Calculated properties

a Si vacancy near the interface of pseudomorphic Si on Si0.75Ge0.25(001), 2.1 Å into the Si0.75Ge0.25 from interface 1, at a site bonded to 4 Si by hybrid DFT (HSE06) (remark: one site in one model) => total spin magnetization in charge state +1 1 μ_B, closest Si–Si distance across the vacancy at charge +1 3.17 Å, peak single-atom spin from Hirshfeld population analysis, on Si, in the +1 charge state 0.45 μ_B